r2SCAN+rVV10 predicts that one Ir adatom on the W(110) surface biaxially compressed by 3% has a closest W separation at the energetically most favourable adsorption site of 2.43 Å, a height above the topmost atom of the clean surface at the most stable adsorption site of 1.87 Å, a Bader partial charge at the energetically preferred site of -0.85 e and an abs(μ_spin) on the adatom (Hirshfeld, lowest site) of 0.00 Bohr magnetons.